DFT results

According to r²SCAN+rVV10, C9H6FNO3S in No. 2 has an energy separation between the two highest valence bands of 0.17 eV.
According to r²SCAN+rVV10, K3TmY2S6 in No. 12 has an energy separation between the two highest valence bands of 0.00 eV.
At the DFT-r2SCAN level, Ba2Si3O8 in P21 shows an energy separation between the two highest valence bands of 0.00 eV.
At the r²SCAN+rVV10 level, C24H32Lu2O22 in No. 2 shows an energy separation between the two highest valence bands of 0.22 eV.
According to r²SCAN+rVV10, Cs8Br3Cl4F in No. 12 has an energy separation between the two highest valence bands of 0.00 eV.
According to DFT-r2SCAN, Y(SeO3)Cl in No. 62 has an energy separation between the two highest valence bands of 0.00 eV.
According to DFT-r2SCAN, Be2(BO3)I in No. 167 has an energy separation between the two highest valence bands of 0.00 eV.
According to r²SCAN+rVV10, C10H14O3 in P21 has an energy separation between the two highest valence bands of 0.00 eV.
According to DFT-r2SCAN, AgH3F4 in No. 167 has an energy separation between the two highest valence bands of 0.00 eV.
At the r²SCAN+rVV10 level, C2H5NS in P21/c shows an energy separation between the two highest valence bands of 0.00 eV.
According to DFT-r2SCAN, K2Ac2Hf3O10 in I4/mmm has an energy separation between the two highest valence bands of 0.00 eV.
At the r²SCAN+rVV10 level, Tl3SbS3 in No. 160 shows an energy separation between the two highest valence bands of 0.00 eV.
At the DFT-r2SCAN level, Fr2HfTe3O12 in R-3m shows an energy separation between the two highest valence bands of 0.00 eV.
According to r²SCAN+rVV10, C14H16N2 in P21/c has an energy separation between the two highest valence bands of 0.00 eV.
According to r²SCAN+rVV10, Fr3O4At in No. 44 has an energy separation between the two highest valence bands of 0.64 eV.
According to r²SCAN+rVV10, RbBaPS4 in No. 62 has an energy separation between the two highest valence bands of 0.00 eV.
At the r²SCAN+rVV10 level, Rb6Pd3Br4Cl8 in Amm2 shows an energy separation between the two highest valence bands of 0.11 eV.
At the r²SCAN+rVV10 level, C16H12FNO3 in No. 2 shows an energy separation between the two highest valence bands of 0.36 eV.
According to DFT-r2SCAN, SrZn(SO4)2 in No. 148 has an energy separation between the two highest valence bands of 0.00 eV.
According to r²SCAN+rVV10, BaLaAgS3 in No. 12 has an energy separation between the two highest valence bands of 0.28 eV.
At the r²SCAN+rVV10 level, RbKHg2Br6 in R3 shows an energy separation between the two highest valence bands of 0.00 eV.
According to DFT-r2SCAN, KSrBe2(BO3)2F in P63/m has an energy separation between the two highest valence bands of 0.00 eV.
According to r²SCAN+rVV10, TaAsPCl13 in Cmc21 has an energy separation between the two highest valence bands of 0.00 eV.
At the r²SCAN+rVV10 level, Sr3SbCl3 in No. 221 shows an energy separation between the two highest valence bands of 0.00 eV.
At the DFT-r2SCAN level, SrSmCuS3 in No. 62 shows an energy separation between the two highest valence bands of 0.00 eV.
According to DFT-r2SCAN, Ra3TiO5 in I4/mcm has an energy separation between the two highest valence bands of 0.00 eV.
At the r²SCAN+rVV10 level, RbInPo2 in No. 140 shows an energy separation between the two highest valence bands of 0.00 eV.
At the r²SCAN+rVV10 level, C16H16N2O5Zn in P-1 shows an energy separation between the two highest valence bands of 0.00 eV.
At the DFT-r2SCAN level, PbInO(AsO4) in No. 15 shows an energy separation between the two highest valence bands of 0.01 eV.
At the r²SCAN+rVV10 level, Sr2GaAsSe5 in Cmc21 shows an energy separation between the two highest valence bands of 0.49 eV.
At the DFT-r2SCAN level, K2ReN3 in No. 63 shows an energy separation between the two highest valence bands of 0.00 eV.
At the r²SCAN+rVV10 level, lizardite-2H1 (Mg3Si2O5(OH)4) shows an energy separation between the two highest valence bands of 0.00 eV.